{"formula": "antipolar orthorhombic (Pbca) Hf0.5Zr0.5O2 with Mg on 3.12% of the cation sites and compensating vacancies on 1.56% of the O sites", "case": "stress-free, one quasi-random Zr16Hf15MgO63 cell", "xc": "LDA", "remark": "not checked against measurements", "shortest edge of the pseudocubic cell [Å]": 4.966, "middle edge of the pseudocubic cell [Å]": 5.028, "longest edge of the pseudocubic cell [Å]": 5.186}
{"formula": "Nd-doped antipolar orthorhombic Pbca Hf0.5Zr0.5O2 with 12.5% Nd on the cation sites and 3.12% charge-compensating O vacancies on the O sites", "case": "unstressed, disorder represented by a single Hf14Zr14Nd4O62 quasirandom cell", "xc": "r2SCAN", "remark": "not checked against measurements", "shortest edge of the pseudocubic cell [Å]": 5.102, "middle edge of the pseudocubic cell [Å]": 5.164, "longest edge of the pseudocubic cell [Å]": 5.293}
{"formula": "Sr-doped tetragonal (P42/nmc) ZrO2 with Sr on 3.12% of cation sites and compensating vacancies on 1.56% of O sites", "case": "+1% biaxial strain relative to the polar phase's (111) plane, lowest-energy orientation for this phase, one Zr31SrO63 SQS cell", "xc": "r2SCAN", "remark": "not checked against measurements; the tetragonal cell has distorted in this method", "shortest edge of the pseudocubic cell [Å]": 5.128, "middle edge of the pseudocubic cell [Å]": 5.134, "longest edge of the pseudocubic cell [Å]": 5.249}
{"formula": "HfO2 in the orthorhombic Pbcn structure with 3.12% Mg on the cation sublattice and 1.56% charge-compensating vacancies on the O sublattice", "case": "-3% biaxial strain relative to the polar phase's (001) plane, lowest-energy orientation for this phase, one Hf31MgO63 SQS cell", "xc": "PBEsol", "remark": "not checked against measurements", "shortest edge of the pseudocubic cell [Å]": 4.865, "middle edge of the pseudocubic cell [Å]": 5.064, "longest edge of the pseudocubic cell [Å]": 5.793}